We ran BEEF-vdW on neutral V_Pd (site 2 of 2) in PtPd₄Cu₃ in Pmma, no. 51 (32-atom cell, from the pure elements) (remark: doubtful: it includes the strain energy of another functional's geometry) and found that its defect formation energy is 1.0 eV.
We ran AM05 on a chalcopyrite ZnSnN₂(110) slab (10.0 Å film) (remark: doubtful: it includes the strain energy of another functional's geometry) and found that its surface energy is 1.7 J/m².
When a neutral O vacancy (3-fold site) in AgCuFe2O4 in P-6m2 (32-atom cell) is calculated with r²SCANh, the net spin moment of the cell is 34 μB and the largest spin moment on one atom is 4.185 μB.
We ran EAM (force field) on a θ-Al₂Cu(101) slab in I4/mcm, no. 140 (9.4 Å film) and found that its surface energy is 1.2 J/m².
When a KNaZnSe₂(001) slab in C2/c, no. 15 (8.1 Å film) is calculated with PET-OMat-S (machine-learned potential), the surface energy is 0.2 J/m².
When Cd₃AlGa₂As₃Se₃ in Cm, no. 8 is calculated with DFT-HSE06, the volume is 26 Å³ per atom.
When Re_Si in Bi₄Si₃O₁₂ in I4̄3d, no. 220 (1 in 6) is calculated with DFT-HSE06, the calculated gap between filled and empty levels is 2.079 eV, the net spin moment of the cell is 1 μB and the largest spin moment on one atom is 0.811 μB.
We ran DFT-PBEsol on Fe₂Ni₅ in R3̄m, no. 166 and found that its lattice constant a is 2.459 Å, its lattice constant c is 42.42 Å, its density is 9.084 g/cm³, its mean distance to the nearest neighbour is 2.456 Å and its shortest distance between two atoms is 2.448 Å.
When a ZrCuSn(010) slab in Pnma, no. 62 (4.3 Å film) is calculated with DFT-PBEsol, the surface energy is 1.5 J/m².
When neutral Hᵢ in InBi in I4/m, no. 87 (24-atom cell, In-rich) is calculated with DFT (LDA), the defect formation energy is 0.3 eV.
When BiGaO₃ in R3̄, no. 148 is calculated with DFT-r2SCAN, the hole mass (harmonic mean over directions) is 1.777 m_e.
When the (001) surface of MgTiO3 in P-1 (10.1 Å film) is calculated with DFT-HSE06, the electron affinity is 2.8 eV.